Simulation summary

[RPBE] lattice diffusion of Cu in fcc Ir (remark: the same calculation in r2SCAN missed its lab check): migration energy of the Cu–vacancy pair on Ir sites = 2.24 eV